crystal  symmetry  functional  largest local spin moment inside an integration sphere [μ_B]
ScCuEuS₃  Cmcm, #63  r2SCAN  6.80